Relaxed structures from a DFT study of the etch step (*O)SnF3 + HF(g) → *OH + SnF4(g) (HF breaking the last Sn-O back bond; once the site has reacted with 2 HF; Sn in place of the reacting Si atom; the site also has a dative bond to *OH) on α-cristobalite SiO2(101) with 4.9 single silanols per nm²

They can include metastable forms, forms that only their symmetry keeps from distorting, and reference structures, such as a clean host or a free molecule. Many lattices were held, and may come from another functional. Learned potentials proposed many of the starting structures, and made any amorphous part.

A slab (4 F, 18 H, 63 O, 31 Si and 1 Sn atoms), relaxed in r2SCAN+rVV10 with the first 40 atoms held:
117
Lattice="12.8567 0 0 -2.0524 12.6918 0 0 0 25" pbc="T T F"
H 7.08 2.814 6
H 3.353 5.987 6
H -0.375 9.16 6
H 8.755 12.333 6
H 1.73 0.184 6.474
H 10.859 3.357 6.474
H 7.132 6.53 6.474
H 3.405 9.703 6.474
O 5.86 1.102 7.332
O 2.133 4.275 7.332
O 11.262 7.448 7.332
O 7.535 10.621 7.332
Si 6.589 2.542 7.355
Si 2.862 5.715 7.355
Si -0.866 8.888 7.355
Si 8.264 12.061 7.355
Si 2.254 0.295 7.843
O 9.267 0.518 7.774
Si 11.383 3.467 7.843
O 5.539 3.691 7.774
Si 7.656 6.64 7.843
O 1.812 6.864 7.774
Si 3.929 9.813 7.843
O 10.941 10.037 7.774
O 0 2.816 7.898
O 9.129 5.989 7.898
O 5.402 9.162 7.898
O 1.675 12.335 7.898
Si 5.232 0.017 8.345
O 2.383 1.84 8.29
Si 1.505 3.19 8.345
O 11.512 5.013 8.29
Si 10.634 6.363 8.345
O 7.785 8.186 8.29
Si 6.907 9.536 8.345
O 4.058 11.358 8.29
O 7.806 2.577 8.414
O 4.078 5.75 8.414
O 0.351 8.923 8.414
O 9.481 12.096 8.414
Si 9.102 1.718 8.845
O 10.407 2.668 8.871
Si 5.376 4.893 8.855
O 6.679 5.851 8.863
Si 1.647 8.063 8.851
O 2.955 9.022 8.865
Si 10.778 11.235 8.852
O -0.773 12.187 8.862
O 1.53 3.858 9.811
O 10.671 7.035 9.81
O 6.925 10.188 9.823
O 5.338 0.591 9.855
O 8.896 1.114 10.349
O 1.445 7.478 10.336
O 10.534 10.663 10.338
O 5.194 4.322 10.353
H 5.073 11.675 10.924
O 1.795 11.664 11.228
Si 4.617 0.396 11.302
O 0.175 2.198 11.281
Si 0.929 3.63 11.293
O 9.183 5.496 11.278
Si 10.065 6.852 11.293
O 5.566 8.503 11.325
Si 6.414 9.863 11.306
O 3.588 1.62 11.537
O -0.096 4.815 11.66
O 9.099 8.085 11.656
O 5.428 11.179 11.68
Si 9.547 1.483 11.781
Si 1.993 7.68 11.848
Si -1.726 10.876 11.832
Si 5.726 4.484 11.877
O -0.276 10.185 11.913
O 10.951 0.746 11.99
O 9.694 3.058 12.033
O 7.217 3.864 12.019
O 3.473 7.047 11.975
O 2.125 9.247 12.218
O -1.551 12.446 12.164
Si 8.735 4.346 12.305
O 5.836 6.043 12.305
Si 1.23 10.591 12.314
Si 12.498 1.105 12.352
O 2.141 3.659 12.361
O 11.252 6.811 12.374
Si 4.983 7.41 12.401
O 7.548 9.969 12.406
O 5.712 0.442 12.473
Si 3.404 2.72 12.723
O 4.725 3.657 12.836
Si -0.3 5.955 12.806
O 0.996 6.919 12.852
Si 8.888 9.164 12.854
O 10.136 10.181 12.89
O 8.481 0.976 12.966
Sn 4.961 12.182 13.575
H 8.525 1.593 13.744
O 8.974 4.903 13.808
O 1.265 11.245 13.8
O 12.548 1.676 13.859
O 5.168 8.001 13.895
O 3.024 1.995 14.124
H 4.717 8.827 14.129
F 3.871 10.635 14.103
H 0.551 1.881 14.248
H 3.382 1.117 14.299
O -0.492 5.327 14.278
O 8.713 8.51 14.309
H 2.059 10.994 14.296
H 8.605 4.378 14.529
H 11.47 5.061 14.515
F 6.443 11.381 14.471
H 7.826 8.264 14.59
F 8.119 2.487 15.04
F 6.576 0.683 15.108
H 7.405 1.834 15.233

A slab (4 F, 18 H, 63 O, 31 Si and 1 Sn atoms), relaxed in r2SCAN+rVV10 with the first 40 atoms held:
117
Lattice="12.8567 0 0 -2.0524 12.6918 0 0 0 25" pbc="T T F"
H 7.08 2.814 6
H 3.353 5.987 6
H -0.375 9.16 6
H 8.755 12.333 6
H 1.73 0.184 6.474
H 10.859 3.357 6.474
H 7.132 6.53 6.474
H 3.405 9.703 6.474
O 5.86 1.102 7.332
O 2.133 4.275 7.332
O 11.262 7.448 7.332
O 7.535 10.621 7.332
Si 6.589 2.542 7.355
Si 2.862 5.715 7.355
Si -0.866 8.888 7.355
Si 8.264 12.061 7.355
Si 2.254 0.295 7.843
O 9.267 0.518 7.774
Si 11.383 3.467 7.843
O 5.539 3.691 7.774
Si 7.656 6.64 7.843
O 1.812 6.864 7.774
Si 3.929 9.813 7.843
O 10.941 10.037 7.774
O 0 2.816 7.898
O 9.129 5.989 7.898
O 5.402 9.162 7.898
O 1.675 12.335 7.898
Si 5.232 0.017 8.345
O 2.383 1.84 8.29
Si 1.505 3.19 8.345
O 11.512 5.013 8.29
Si 10.634 6.363 8.345
O 7.785 8.186 8.29
Si 6.907 9.536 8.345
O 4.058 11.358 8.29
O 7.806 2.577 8.414
O 4.078 5.75 8.414
O 0.351 8.923 8.414
O 9.481 12.096 8.414
Si 9.103 1.717 8.845
Si 10.779 11.237 8.848
O 10.407 2.668 8.875
Si 5.384 4.897 8.853
O 6.681 5.855 8.861
Si 1.649 8.066 8.856
O 2.954 9.021 8.862
O -0.773 12.192 8.864
O 5.235 0.637 9.829
O 1.558 3.891 9.796
O 10.61 7.007 9.824
O 6.973 10.173 9.817
O 10.553 10.664 10.332
O 8.902 1.094 10.351
O 5.28 4.327 10.369
O 1.445 7.5 10.35
H 5.447 12.044 10.796
O 0.144 2.238 11.192
Si 0.883 3.676 11.241
Si 4.634 0.551 11.329
O 9.046 5.518 11.327
Si 9.94 6.883 11.285
O 5.421 8.673 11.344
Si 6.272 10.046 11.268
O 5.282 11.33 11.424
O 3.553 1.751 11.543
O -0.168 4.86 11.551
O 8.995 8.146 11.602
O 1.89 11.805 11.561
Si 9.521 1.453 11.804
Si -1.736 10.903 11.832
Si 5.664 4.622 11.914
Si 1.938 7.725 11.882
O -0.271 10.254 11.949
O 9.514 3.036 12.033
O 10.978 0.855 12.068
O 3.411 7.091 12.072
O -1.562 12.482 12.138
O 5.807 6.192 12.227
O 5.877 0.874 12.302
Si 12.548 1.169 12.321
O 2.074 9.282 12.266
O 2.016 3.712 12.392
O 7.113 3.959 12.357
Si 8.704 4.386 12.422
O 11.13 6.828 12.374
Si 4.928 7.546 12.407
O 7.43 10.098 12.394
Si 1.215 10.64 12.476
Si 3.333 2.836 12.737
Si -0.403 5.969 12.719
O 4.6 3.848 12.843
O 0.882 6.94 12.829
Si 8.768 9.253 12.781
O 10.059 10.228 12.843
O 8.618 0.667 12.973
H 6.834 2.917 13.565
H 9.162 0.446 13.751
O -0.095 1.798 13.8
Sn 6.652 0.082 13.889
O 9.008 4.834 13.932
O 5.18 8.082 13.913
F 4.365 10.841 13.879
O 1.082 11.092 14.012
O -0.78 5.228 14.119
H 4.867 8.979 14.112
H 0.795 1.721 14.179
O 3.008 2.12 14.151
H 9.92 5.028 14.199
O 8.594 8.575 14.232
F 6.825 2.327 14.338
H -0.273 4.452 14.382
H 3.675 1.531 14.547
H 7.718 8.251 14.469
H 1.78 11.593 14.458
F 4.98 0.294 14.917
F 7.927 0.015 15.318

A slab (4 F, 18 H, 63 O, 31 Si and 1 Sn atoms), relaxed in r2SCAN+rVV10 with the first 40 atoms held:
117
Lattice="12.8567 0 0 -2.0524 12.6918 0 0 0 25" pbc="T T F"
H 7.08 2.814 6
H 3.353 5.987 6
H -0.375 9.16 6
H 8.755 12.333 6
H 1.73 0.184 6.474
H 10.859 3.357 6.474
H 7.132 6.53 6.474
H 3.405 9.703 6.474
O 5.86 1.102 7.332
O 2.133 4.275 7.332
O 11.262 7.448 7.332
O 7.535 10.621 7.332
Si 6.589 2.542 7.355
Si 2.862 5.715 7.355
Si -0.866 8.888 7.355
Si 8.264 12.061 7.355
Si 2.254 0.295 7.843
O 9.267 0.518 7.774
Si 11.383 3.467 7.843
O 5.539 3.691 7.774
Si 7.656 6.64 7.843
O 1.812 6.864 7.774
Si 3.929 9.813 7.843
O 10.941 10.037 7.774
O 0 2.816 7.898
O 9.129 5.989 7.898
O 5.402 9.162 7.898
O 1.675 12.335 7.898
Si 5.232 0.017 8.345
O 2.383 1.84 8.29
Si 1.505 3.19 8.345
O 11.512 5.013 8.29
Si 10.634 6.363 8.345
O 7.785 8.186 8.29
Si 6.907 9.536 8.345
O 4.058 11.358 8.29
O 7.806 2.577 8.414
O 4.078 5.75 8.414
O 0.351 8.923 8.414
O 9.481 12.096 8.414
Si 9.105 1.72 8.852
O 10.409 2.668 8.868
Si 5.377 4.894 8.854
O 6.677 5.854 8.861
Si 1.645 8.061 8.853
O 2.952 9.021 8.866
Si 10.778 11.236 8.852
O -0.772 12.187 8.863
O 1.55 3.859 9.808
O 10.678 7.055 9.8
O 6.916 10.175 9.83
O 5.311 0.574 9.864
O 5.202 4.317 10.349
O 1.423 7.464 10.331
O 10.527 10.676 10.34
O 8.917 1.144 10.37
H 5.111 11.766 10.887
O 0.117 2.194 11.209
O 9.115 5.52 11.185
Si 4.571 0.406 11.309
Si 0.894 3.614 11.256
Si 10.01 6.866 11.253
O 5.429 8.567 11.318
Si 6.349 9.882 11.301
O 1.73 11.682 11.269
O 3.559 1.655 11.521
O -0.141 4.802 11.589
O 9.065 8.115 11.612
O 5.433 11.254 11.647
Si 9.505 1.557 11.825
Si 5.7 4.529 11.88
Si 1.923 7.668 11.859
Si 11.075 10.896 11.85
O 9.671 3.136 12.035
O 3.397 7.035 12.029
O -0.336 10.207 11.979
O 10.906 0.833 12.12
O 7.189 3.931 12.08
O 2.048 9.235 12.217
O -1.613 12.467 12.186
Si 8.71 4.425 12.305
O 5.79 6.099 12.26
Si 12.481 1.152 12.354
O 2.059 3.636 12.377
O 11.17 6.785 12.37
Si 4.912 7.445 12.403
O 7.458 9.921 12.432
Si 1.183 10.595 12.352
O 5.656 0.469 12.485
Si 3.373 2.751 12.711
Si -0.383 5.912 12.748
O 4.669 3.716 12.821
O 0.897 6.898 12.839
Si 8.831 9.156 12.839
O 10.046 10.212 12.881
O 8.387 1.082 12.965
Sn 4.936 12.217 13.557
H 8.374 1.702 13.758
O -0.137 1.816 13.817
O 8.889 4.997 13.798
O 5.131 8.016 13.897
O 1.253 11.207 13.851
F 3.905 10.6 14.002
O 3.013 2.032 14.124
H 9.777 5.167 14.142
H 4.725 8.867 14.127
H 0.758 1.735 14.18
O -0.749 5.197 14.157
H -0.387 4.323 14.343
O 8.714 8.458 14.279
H 2.068 10.971 14.318
H 3.591 1.33 14.443
F 6.453 11.48 14.45
H 7.865 8.092 14.549
F 6.429 0.596 15.129
F 8.007 2.421 15.086
H 7.315 1.782 15.312

A slab (18 H, 63 O and 31 Si atoms), relaxed in r2SCAN+rVV10 with the first 40 atoms held:
112
Lattice="12.8567 0 0 -2.0524 12.6918 0 0 0 25" pbc="T T F"
H 7.08 2.814 6
H 3.353 5.987 6
H -0.375 9.16 6
H 8.755 12.333 6
H 1.73 0.184 6.474
H 10.859 3.357 6.474
H 7.132 6.53 6.474
H 3.405 9.703 6.474
O 5.86 1.102 7.332
O 2.133 4.275 7.332
O 11.262 7.448 7.332
O 7.535 10.621 7.332
Si 6.589 2.542 7.355
Si 2.862 5.715 7.355
Si -0.866 8.888 7.355
Si 8.264 12.061 7.355
Si 2.254 0.295 7.843
O 9.267 0.518 7.774
Si 11.383 3.467 7.843
O 5.539 3.691 7.774
Si 7.656 6.64 7.843
O 1.812 6.864 7.774
Si 3.929 9.813 7.843
O 10.941 10.037 7.774
O 0 2.816 7.898
O 9.129 5.989 7.898
O 5.402 9.162 7.898
O 1.675 12.335 7.898
Si 5.232 0.017 8.345
O 2.383 1.84 8.29
Si 1.505 3.19 8.345
O 11.512 5.013 8.29
Si 10.634 6.363 8.345
O 7.785 8.186 8.29
Si 6.907 9.536 8.345
O 4.058 11.358 8.29
O 7.806 2.577 8.414
O 4.078 5.75 8.414
O 0.351 8.923 8.414
O 9.481 12.096 8.414
Si 9.109 1.723 8.839
Si 10.78 11.238 8.85
O 10.408 2.679 8.867
Si 5.378 4.892 8.853
O 6.682 5.844 8.865
Si 1.651 8.066 8.854
O 2.954 9.019 8.866
O -0.775 12.194 8.865
O 5.27 0.636 9.844
O 1.516 3.851 9.814
O 10.648 7.015 9.821
O 6.916 10.151 9.834
O 8.939 1.141 10.341
O 5.189 4.296 10.343
O 10.566 10.665 10.344
O 1.448 7.494 10.351
O 0.032 2.218 11.233
Si 0.828 3.632 11.249
O 9.084 5.453 11.234
O 1.682 11.709 11.244
Si 4.504 0.442 11.252
Si 9.944 6.828 11.256
O 5.531 8.421 11.267
Si 6.207 9.895 11.268
O 3.417 1.644 11.435
O -0.19 4.843 11.564
O 8.976 8.075 11.578
O 5.053 10.978 11.579
Si 9.444 1.453 11.839
Si 5.636 4.472 11.89
Si 1.916 7.711 11.888
Si 11.042 10.9 11.874
H 5.358 11.841 11.892
O 9.568 3.03 12.129
O 7.123 3.876 12.141
O 3.38 7.086 12.132
O -0.363 10.25 12.12
O 10.867 0.805 12.214
O -1.663 12.474 12.208
Si 8.653 4.351 12.343
O 5.725 6.02 12.31
O 2.022 9.277 12.264
Si 12.437 1.164 12.384
O 1.983 3.652 12.384
O 11.094 6.799 12.396
Si 4.933 7.427 12.407
O 7.378 10.023 12.388
Si 1.18 10.648 12.363
O 5.479 0.535 12.547
H 6.383 0.879 12.513
Si 3.27 2.703 12.659
Si -0.427 5.947 12.729
Si 8.706 9.174 12.74
O 8.283 0.723 12.752
O 4.589 3.631 12.796
O 0.844 6.939 12.831
O 9.968 10.184 12.848
H 8.541 0.431 13.631
O -0.141 1.819 13.847
O 8.899 4.955 13.834
O 1.339 11.33 13.841
O 5.103 8.08 13.879
O 2.886 1.918 14.04
H 0.791 1.799 14.128
H 9.823 4.957 14.129
O -0.78 5.204 14.137
H 3.263 1.037 14.161
H 6.004 8.252 14.183
O 8.358 8.448 14.155
H 2.23 11.289 14.202
H -0.341 4.366 14.323
H 8.778 7.607 14.36
